According to r2SCAN, MnZr5N6 (C2/m) has an average volume per atom of 12 A^3/atom.

At the r2SCAN level, In8Ga3Bi2 (C2/m) shows an electron occupation of the 5s subshell per indium atom of 1.3, a mean energy of the filled indium 5s states measured from the Fermi level of -4.72 eV, an electron occupation of the 5p subshell per indium atom of 1.7, a mean energy of the filled indium 5p states measured from the Fermi level of -3.57 eV, an electron occupation of the 4s subshell per gallium atom of 1.2 and a mean energy of the filled gallium 4s states measured from the Fermi level of -5.73 eV.

At the r2SCAN level, ScTa3Fe8 (R3m) shows an absolute value of the spin moment μS at the Sc site (SOC included) of 0.45 μB, an absolute value of the spin moment μS at the Fe site (SOC included) of 2.38 μB and a net spin moment with SOC of 15.25 μB per formula unit.

According to r²SCAN+U shifted to the HSE06 gap, Ba3Cr2O8 (barium chromate(V)) (C2) has a refractive index n at 11° from [100] (λ = 589 nm) of 2.12, a refractive index along the b axis at 589 nm of 2.19 and a n(589 nm) at 35° from c of 2.20.

At the r²SCAN with spin–orbit coupling level, Zn2Ti3O8 (C2/m) shows a spin splitting of the valence band of 0.00 meV, a k-linear spin-splitting coefficient of the valence band of 0.00 eV Å, an energy separation of the spin-split conduction bands of 0.00 meV and a conduction-band spin-splitting coefficient α of 0.00 eV Å.

According to r²SCAN+rVV10, MgSb2Te4 (C2/m) has a pressure derivative of the band gap of -19.0 meV/GPa, a calculated ∂Eg/∂(ln V) of 0.67 eV and a B of 35.1 GPa.

At the r2SCAN level, Li2Al2Si3O10·2H2O (Fdd2) shows a m*_DOS (electrons) of 0.54 m_0, a Nc at 300 K of 9.9e+18 cm⁻³, an E_CB2 − E_CB1 of 1.63 eV, an effective mass of a hole (m*h) of 5.3 m_0, a density-of-states mass md* for holes of 11 m_0 and an effective density of states at the valence band edge at 300 K of 9.4e+20 cm⁻³.

According to r2SCAN, MgAuZn2 (I-4m2) has a real part of the dielectric function at 633 nm of -27 and an Im(ε) at 633 nm of 24.

According to r2SCAN, Ba2AuZn6Al (C2/m) has an average Ba Bader charge of 1.22 e, an average Au Bader charge of -1.15 e, an average Zn Bader charge of -0.32 e and an average Al Bader charge of 0.67 e.

According to r2SCAN, Sr2MgAg3As4 (P-4m2) has an incompressibility of 64 GPa.

At the r²SCAN+rVV10 level, SrCaTe4 (P4/nbm) shows an average electron effective mass of 0.45 m_0.

At the r2SCAN level, CsK4Cu3F12 (Im-3) shows an electron occupation of the 2p subshell per fluorine atom of 5.7 and a mean energy of the filled fluorine 2p states measured from the Fermi level of -3.19 eV.

At the r2SCAN level, Zr3Cu2Zn3 (P-62m) shows a reflectance at a wavelength of 450 nm of 55 %, a reflectance at a wavelength of 550 nm of 57 %, a reflectance at a wavelength of 633 nm of 57 % and a reflectance at a wavelength of 650 nm of 59 %.

At the r²SCAN shifted to the HSE06 gap level, NH4Li2Be2F7 (Pnma) shows a static refractive index n(0) of 1.35, an electronic part of the relative permittivity (εel) of 1.83, an optical constant n at 589 nm of 1.36, an optical birefringence (λ → ∞) of 0.003, a 589 nm birefringence of 0.003 and an Abbe's number of 130.

At the r²SCAN+U level, Rb2FeF5 (Pnma) shows an electron mass parallel to the b-axis of 22 m_0.

According to r2SCAN, LaAu2Ge3 (I4/mmm) has an average volume per atom of 21 A^3/atom.